First-principles data

crystal	space group	system	method	remark	E_HOMO − E_VBM(bulk), with bulk Eg = 0.59 eV [eV]	lowest unoccupied state above the bulk valence band maximum, for a bulk band gap of 0.59 eV [eV]
cubic Ge	Fd-3m, #227	90° Shockley partial dislocation, Burgers vector 1/6⟨112⟩, line along ⟨110⟩, glide plane (111), core structure: glide set, with the double-period reconstruction, dipole array with cores 20 Å apart	dielectric-dependent r2SCAN hybrid on r2SCAN geometries	the same calculation in HSE06 missed its lab check	0.03	0.46